Computed values

Within OFR2, orthorhombic AgCrF₅ [Immm] (FM ordering) is found to have a magnetic moment per atom of 0.3 μB/atom.

Sr2ZnBN3 [P4/mmm] was studied in DFT (PBEsol), where its electronic density of states near the Fermi level (within about 0.2 eV) equals 0.089 states/eV per atom.

Within optB88-vdW, rhombohedral HgPbSTe [R3m] is found to have a theoretical E_gap of 0.1 eV.

Within r2SCAN meta-GGA, hexagonal dipalladium silicide [P6₃/mmc] is found to have a cell length a of 4.164 angstrom, a c of 5.654 angstrom, a theoretical density of 9.423 g/cm^3, an avg. NN distance rNN of 2.532 angstrom, a shortest Pd–neighbor distance in the first coordination shell of 2.404 angstrom and a maximum first-shell Pd–neighbour separation r_max of 2.827 angstrom. When Pd2Si (P-62m) is measured, the density is 9.59 g/cm³.

Y6ScInN8 [P2/m] (-1.6% uniaxial strain along [100]) was studied in r2SCAN meta-GGA, where its atomic volume equals 14 Å3/atom.

Within HSE06+D3, monoclinic C₁₄H₁₂F₄I₂N₂ [P2₁/c] is found to have a theoretical E_gap of 4.4 eV.

Within MACE-MPA-0 (machine-learned potential), Cd5Cu [P4/mmm] is found to have an atomic volume of 20 Å3/atom.

monoclinic Sr₂BiAsO₂Te₃ [Cm] was studied in SevenNet-l3i5 (machine-learned potential), where its bulk modulus equals 23 GPa.